cubic magnesium germanide
functional: DFT-r2SCAN
energy to give off solid Mg: 0.53 eV per Mg atom
mass that the first step gives off as Mg: 40.1 %

In2Te2S (R3m), (0001) surface
functional: r2SCAN+rVV10
remark: may be polar
surface energy: 0.2 J/m2

cubic perovskite BaVO3
functional: DFT-r2SCAN
volume: 12 Å³/atom

rhombohedral Bi2Ge3Se6 (R-3m)
functional: vdW-DF-cx
net magnetic moment: 0.0 μB/atom

stannite Cu2CdSiTe4
functional: HSE06+D3
formation energy: -0.2 eV/atom

trigonal BaCa2Cl6 (P-31m)
functional: AFQMC on cohesion (against r2SCAN)
correction by AFQMC to the cohesive energy: -0.02 eV per atom

orthorhombic GdCoAl4 (101) (Pmma)
functional: DFT-r2SCAN
surface energy: 1.6 J/m2

monoclinic ZnBeSi2N4 (010) (Pc)
functional: DFT-r2SCAN
surface energy: 2.3 J/m2